{"formula": "the reaction Hf(CH3O)(MeCp)2(NH)* → Hf(CH3O)(MeCp)2* + NH* on Hf/N-terminated HfN(100)", "xc": "rev-vdW-DF2", "Hf-N bond length in the transition state (breaking bond) [Å]": 3.08, "abs(ν_imag) at the TS, rigid slab [cm^-1]": 172, "net adsorbate charge at the transition state from Bader analysis [e]": -1.78, "zero-point energy contribution to the forward activation barrier [eV]": -0.07}
{"formula": "amorphous-phase GeSe", "case": "reaction Ge-Se + H2O → Ge-OH + H-Se of one molecule with one Ge-Se bond, lowest value found among bonds of this type", "xc": "r2SCAN on r2SCAN+rVV10 geometries", "remark": "the same calculation in r2SCAN+rVV10 missed its lab check on reaction energies; a learned potential made the glass", "energy of reaction from the separated gas molecule and glass, negative when energetically favored [eV]": 0.09}
{"formula": "bulk ZnF2", "sg": "P42/mnm", "case": "etch reaction ZnF2(s) + CF3COOH(g) → ZnF(CF3COO)(g) + HF(g)", "xc": "RPBE//r2SCAN+rVV10", "remark": "only r2SCAN+rVV10 has a lab check's verdict", "ΔE_rxn per atom removed (overall reaction) [eV]": 1.29}
{"formula": "amorphous oxide of In and Zn in the atomic ratio 5:1", "case": "O atom (bonded to 3 In; to 3 In and 1 Zn without the defect; 3.06 Å from the defect) at interstitial H (charge -1; as H on metal; nearest metals In at 1.9 Å, In at 2.0 Å, Zn at 2.7 Å, In at 2.9 Å and In at 3.5 Å)", "xc": "LAK on r2SCAN geometries", "remark": "such values missed their lab check; a learned potential made the glass; usually not the lowest form at this charge; includes a lasting rearrangement of the glass", "¹⁷O quadrupolar coupling constant C_Q [MHz]": 5.10}
{"formula": "gaseous AlH(NMe2)2", "case": "name: bis(dimethylamido)hydridoaluminium", "xc": "G0W0@ωB97X-D3(BJ)//ωB97X-D3(BJ)", "remark": "not checked against measurements", "vertical ionization energy from occupied level 8 (counted from the HOMO, degenerate levels as one) [eV]": 13.8, "vertical ionization energy from occupied level 9 (counted from the HOMO, degenerate levels as one) [eV]": 14.9, "vertical ionization energy from occupied level 10 (counted from the HOMO, degenerate levels as one) [eV]": 15.2, "vertical ionization energy from occupied level 11 (counted from the HOMO, degenerate levels as one) [eV]": 15.4, "vertical ionization energy from occupied level 12 (counted from the HOMO, degenerate levels as one) [eV]": 15.7, "vertical ionization energy from occupied level 13 (counted from the HOMO, degenerate levels as one) [eV]": 16.5}
{"formula": "amorphous oxide of Ga and Zn in the atomic ratio 1:1", "case": "O atom (neighbours Ga at 1.83 Å (which has 4 O), Ga at 1.84 Å (4 O), Zn at 1.97 Å (3 O); 3.55 Å from the defect) at an O vacancy with one H 2.8 Å away (charge -1; as H on metal; the missing O was bonded to 2 Ga and 1 Zn; the metals nearest to the vacant site are Ga at 1.5 Å, Zn at 1.9 Å, Ga at 2.1 Å, Zn at 3.3 Å and Ga at 3.4 Å)", "xc": "LAK on r2SCAN geometries", "remark": "such values missed their lab check; a learned potential made the glass; metals trap two of the electrons", "¹⁷O quadrupolar coupling constant C_Q [MHz]": 4.60, "quadrupolar asymmetry": 0.65}
{"formula": "hydrolytic cleavage of the silicon–nitrogen bond of the SiCN model compound Si(NH2)3-NHSi(CH3)3 facilitated by aqueous H3PO4", "case": "3 additional explicit waters, etchant concentration 1 mol/L, associative mechanism, alternative to the lowest-energy path located", "xc": "PBE0-D3(BJ)/SMD//B3LYP-D4", "remark": "this method missed its lab check; rough, as a constrained structure stands in for a saddle; ωB97M-V's Si-N barriers are far below those from measured etch rates", "Gibbs free energy of activation ΔG‡ at 25 °C for the greatest climb from the reactants or any previously reached minimum [kJ/mol]": 42.6}
{"formula": "bare Cu(100) surface", "case": "surface Cu atom (bonded to 8 Cu, and to O of the adsorbate; 0.1 Å above the adsorbate-free surface's top heavy atom; one of 4 alike) beside intact adsorbed O3, 0.99 nm⁻² coverage", "xc": "r2SCAN+rVV10", "remark": "at best metastable, as a reacted form is lower", "smallest bonded Cu–Cu distance [Å]": 2.47, "maximum Cu–Cu bond length [Å]": 2.67, "length of the Cu-O bond to the adsorbed species [Å]": 1.95}
{"formula": "clean CoO(100) surface", "case": "reaction Co(hfac)* + Hhfac(g) → Co(hfac)2* + H* (on O) at a top Co atom (originally bonded to 5 O), 1.42 nm^2 surface supercell", "xc": "RPBE//r2SCAN+rVV10", "remark": "not checked against measurements; crowded by its periodic images", "reaction energy of the ligand's uptake [eV]": -0.49}
{"formula": "HF-treated amorphous InGaZnO4 (bare before treatment, 3.4 HF/nm² adsorbed)", "case": "removal of one surface atom as ZnF2(g), 1.16 nm^2 surface supercell", "xc": "RPBE//r2SCAN+rVV10", "remark": "not checked against measurements; a rebuilt layer, which a real surface needn't reach; an upper bound; one patch of a glass that a learned potential made", "removal energy at the easiest site found, with any ligands taken from the surface [eV]": 2.84}
{"formula": "AlN(0001), with three F for every four top Al atoms", "case": "C atom (bonded to 3 H and N; C-N 1.45 Å; one of 6 alike) of intact adsorbed Hf(NMe2)4, coverage 1.00 per nm²", "xc": "r2SCAN ΔSCF on r2SCAN+rVV10 geometries", "remark": "its lab check passed, but had no case like this; the slab has an unscreened polarization field; partly dissociated, with a bond stretched by over 18%; the slab's own field lowers the top's lines by roughly 0.55 eV against the substrate's; a bond of the surface opens", "C 1s binding energy (referenced to the vacuum level of the adsorbate-free surface, calibrated to one measured line) [eV]": 291.26}
{"formula": "H/Ge(001)-(2×1), H-covered everywhere but the reaction site", "case": "reaction SiH2Cl2(g) → SiHCl2* + H* (dissociative adsorption; SiHCl2 goes to the Sn atom and H to the Ge atom) at the two atoms of one dimer (bare Ge and bare Sn), periodic surface cell, 2.56 nm²", "xc": "HSE06-D3(BJ)//r2SCAN+rVV10", "remark": "not checked against measurements; one fragment hasn't reached its own site; other bonds change too; the product isn't quite the equation's", "reaction energy from separated reactants to product [eV]": -0.73}
{"formula": "amorphous oxide of In and Ga in the atomic ratio 2:1", "case": "O atom (bonded to 3 In and 1 Ga at 1.94 to 2.34 Å), defect-free, melt-quenched sample 8", "xc": "HSE06 on r2SCAN geometries", "remark": "such values missed their lab check; a learned potential made the glass", "¹⁷O quadrupolar coupling constant C_Q [MHz]": -2.55}
{"formula": "(Sr, Mo)-codoped t-HfO2 (P42/nmc) with dopants on 6.25% and 6.25% of cation sites, respectively", "case": "fully relaxed, single Hf28Sr2Mo2O64 SQS", "xc": "HSE06", "remark": "the same calculation in r2SCAN+rVV10 missed its lab check; the tetragonal cell is distorted, and is tetragonal only on average", "mean static dielectric constant at fixed strain": 30.8, "lowest eigenvalue of the clamped static dielectric tensor": 23.7, "intermediate principal value of the clamped static dielectric tensor": 31.0, "highest principal component of the static clamped-strain permittivity": 37.7}
{"formula": "reactant complex for gas-phase abstraction from Ta(CH3O)5 by atomic oxygen to give Ta(CH3O)4(HCHO) and OH", "case": "S = 1", "xc": "PBE0-D3(BJ)//ωB97X-D3(BJ)", "remark": "not checked against measurements", "relative enthalpy at 298 K (vs. separated reactants) [kJ/mol]": -75.5}
{"formula": "Al at the coincidence boundary between W (001) and TiN (001)", "case": "1 solute per 0.80 nm², 8:9 surface unit cell match, twist angle 45°, TiN strain -0.2% and -0.2%", "xc": "r2SCAN", "remark": "this method missed its lab check; an idealized interface, with no sites tried inside the TiN", "solute-induced change in the work of separation per solute atom in the Rice-Wang model, solute on the TiN side after fracture (negative = embrittling) [eV]": 2.12, "W_sep(segregated) − W_sep(clean) per unit area, solute on the TiN fracture surface [J/m2]": 0.42}
{"formula": "amorphous GaF3 model", "case": "reaction Ga(C2H5)* + F* + C2H6(g) → Ga(C2H5)2* + HF(g) at a top Ga atom (originally bonded to 5 F), 1.39 nm^2 surface supercell", "xc": "RPBE//r2SCAN+rVV10", "remark": "not checked against measurements; a state may be metastable; one site of one small amorphous model", "reaction energy of the ligand's uptake [eV]": 1.84}
{"formula": "zinc-blende GaAs", "sg": "F-43m", "case": "O on As's site next to Si on As's site, charge -1, spin 1/2, about C1 symmetry, nucleus: O with 3 Ga at 1.98 to 2.04 Å, part of the defect, 3.05 Å from the atom with the most spin", "xc": "HSE06", "remark": "this charge is never the stable one", "¹⁷O hyperfine coupling (Axx + Ayy + Azz)/3 [MHz]": -121, "¹⁷O dipolar hyperfine coupling T (A∥ = a_iso + 2T) [MHz]": -6.22, "CQ(¹⁷O) [MHz]": 7.05, "η_EFG": 0.13, "∫(ρ↑ − ρ↓) dV over the atom's Voronoi cell [electrons]": 0.083, "PAW-sphere s spin population of the atom [electrons]": 0.013}
{"formula": "lone Ge ad-atom on Mo(211)", "xc": "transition-state theory on r2SCAN+rVV10", "remark": "this method missed its lab check on barriers; the slab's magnetism may be an artefact", "per-path rate constant for hopping in the direction with the second-lowest barrier at 25 °C [s⁻¹]": 1.3e-17, "per-path rate constant for hopping in the direction with the second-lowest barrier at 100 °C [s⁻¹]": 1e-11, "per-path rate constant for hopping in the direction with the second-lowest barrier at 250 °C [s⁻¹]": 5.4e-05, "per-path rate constant for hopping in the direction with the second-lowest barrier at 400 °C [s⁻¹]": 0.29}
{"formula": "Si–H oxidation in SiH(SiH3)F–H (Si model cluster) by HO2⁻(aq)", "case": "explicit solvation by 3 extra waters, 1 molar etchant, oxidation in more than one elementary step", "xc": "B3LYP-D4/C-PCM", "remark": "this method missed its lab check", "ΔG at 25 °C from the lower to the upper of the two points defining the ωB97M-V barrier [kJ/mol]": 51.2}
{"formula": "w-AlN with 6.25% Zr and 2.08% compensating vacancies on the cation sublattice", "case": "Al44Zr3N48 SQS (one configuration), (0001) film strained biaxially by 0%, homogeneous +P to -P or reverse switching through the layered hexagonal structure", "xc": "LDA", "remark": "not checked against measurements", "energy barrier to polarisation reversal, ΔEb [meV per formula unit]": 296.7, "energy offset of the reversed-polarization state from the starting state, without dopant migration [meV per formula unit]": 0.1, "Ps = ΔP/2 along the c axis [μC/cm²]": 125.9}
{"formula": "aniline adsorbed on bare Si(111), with adatoms and rest atoms (2×2)", "case": "adsorbed as the whole molecule, 0.65 per square nanometre", "xc": "r2SCAN+rVV10", "adsorption-induced deformation energy of the surface [eV]": 0.54, "E_def(adsorbate) [eV]": 2.02, "interaction energy of the deformed adsorbate and surface [eV]": -3.80, "non-local van der Waals contribution to the adsorption energy [eV]": -0.42}
{"formula": "amorphous mixed oxide of indium, gallium and zinc in the atomic proportions 10:1:1", "case": "In atom (bonded to 5 O; 3.94 Å from the defect) at an O vacancy with one H 2.7 Å away (charge -1; as H on metal; the missing O was bonded to 3 In; the metals nearest to the vacant site are Ga at 1.6 Å, In at 2.1 Å, In at 2.1 Å, In at 2.2 Å and In at 3.9 Å)", "xc": "LAK on r2SCAN geometries", "remark": "such values missed their lab check, which had only other elements; a learned potential made the glass; it may ionize in a larger cell; metals trap two of the electrons, and in HSE06 such forms are almost never as stable as charge +1", "C_Q(¹¹⁵In) [MHz]": -152}
{"formula": "bare MgO(100)", "case": "ligand transfer O* + COCl2 → O-COCl* + Cl*, which hands Cl to a top Mg atom (originally bonded to 5 O), 1.41 nm² cell", "xc": "ωB97M-V//r2SCAN+rVV10", "remark": "not checked against measurements", "pre-reaction adsorption energy, negative for a bound state [eV]": -0.51, "reaction energy relative to the separated reactants [eV]": -1.57}
{"formula": "antipolar orthorhombic (Pbca) HfO2 with Y on 6.25% of the cation sites and Ta on 6.25% of the cation sites", "case": "clamped to the polar phase's (001) plane at 0% biaxial strain, in its own lowest orientation, one quasi-random Hf28Y2Ta2O64 cell", "xc": "r2SCAN+rVV10", "mean Bader net atomic charge on yttrium [e]": 2.25, "mean Bader net atomic charge on hafnium [e]": 2.73, "mean Bader net atomic charge on tantalum [e]": 3.04, "mean Bader net atomic charge on oxygen [e]": -1.36}
{"formula": "TiF4 adsorbed on Al-terminated γ-TiAl(110) precovered with 3.7 CH3CH(CH2)CH3 per nm²", "case": "cell cross-section 1.37 nm^2", "xc": "r2SCAN+rVV10//rev-vdW-DF2", "remark": "the same calculation in rev-vdW-DF2 missed its lab check on clean surfaces; the surface itself rearranges; may include a further rebuilding of the surface; the slab's lower magnetic state isn't used", "chemisorption or physisorption energy (negative if bound) [eV]": -2.29, "ΔΔE_ads vs. clean surface (positive = weaker binding) [eV]": 0.60}
{"formula": "clean GaN(10-10) surface", "case": "O atom (in HO2; bonded to O, and to Ga of the surface) of reacted H2O2 (split into HO2 (on Ga) and H (on N)), 1.01 nm⁻² coverage", "xc": "r2SCAN ΔSCF on r2SCAN+rVV10 geometries", "remark": "its lab check passed, but had no case like this; other products may be lower; less sure, as electrons probably drifted into a level that the hole pulls down", "O 1s binding energy (referenced to the vacuum level of the adsorbate-free surface, calibrated to one measured line) [eV]": 536.67}
{"formula": "amorphous In-Ga-Zn oxide (In:Ga:Zn = 3:2:1)", "case": "H atom (neighbours In at 1.89 Å (which has 4 O), In at 2.06 Å (5 O), In at 2.20 Å (5 O); nearest O at 2.48 and 2.66 Å) at an O vacancy holding one H (charge 0; as H on metal; the missing O was bonded to 4 In; nearest metals In at 2.1 Å, In at 2.1 Å, In at 2.1 Å, In at 2.6 Å and In at 2.9 Å)", "xc": "LAK on r2SCAN geometries", "remark": "a learned potential made the glass; it may ionize in a larger cell; this form is never the stable one in HSE06", "integrated s spin density within the atom's PAW sphere [electrons]": 0.005}
{"formula": "amorphous mixed oxide of indium, gallium and zinc in the atomic proportions 1:4:1", "case": "H atom (neighbours Ga at 1.56 Å (which has 3 O); nearest O at 2.57 and 2.72 Å) at an O vacancy holding two H (charge +2; as one H on metal and a hydroxyl; the missing O was bonded to 3 Ga; nearest metals Ga at 1.5 Å, Zn at 2.9 Å, Ga at 3.0 Å, Ga at 3.0 Å and Ga at 3.0 Å)", "xc": "LAK on r2SCAN geometries", "remark": "such values missed their lab check, which had only other elements; a learned potential made the glass; includes a lasting rearrangement of the glass", "²H quadrupole coupling constant C_Q [MHz]": 0.078, "quadrupolar asymmetry": 0.04}
{"formula": "fluorinated bixbyite In2O3(111) at a bridging F coverage of 3.4 nm⁻²", "case": "Cl atom (bonded to In of the surface) of reacted HCl (split into Cl (on In) and H (on O)), 0.56 nm⁻² coverage", "xc": "r2SCAN on r2SCAN+rVV10 geometries", "remark": "other products may be lower", "ground-state Bader charge of Cl [e]": -0.66, "net Bader charge of the core-ionized chlorine atom, core-hole charge included [e]": 0.03, "adsorbate Bader electron gain in the core-hole state (overstates charge transfer)": 0.32}
{"formula": "pristine Co(0001) surface", "case": "reaction Cl* + H* → HCl (ligand's removal by adsorbed hydrogen; following HCl → Cl* + H*), periodic surface cell, 0.84 nm²", "xc": "RPBE//r2SCAN+rVV10", "remark": "not checked against measurements", "forward activation energy [eV]": 1.48, "reverse barrier from the adsorbed products [eV]": -0.03, "Ea,overall incl. desorption (largest energy increase from any state to a later one) [eV]": 1.51}
{"formula": "4H-silicon carbide", "case": "oxygen–gallium defect pair (O_C–Ga_Si), 4H polytype, charge +1, on the Si site with 4 C at 1.89 to 1.90 Å and the C site with 4 Si at 1.88 to 1.90 Å, atom: O with 3 Si at 1.91 Å and 1 Ga at 2.30 Å, part of the defect", "xc": "r2SCAN", "ground-state Bader charge of O [e]": -1.65}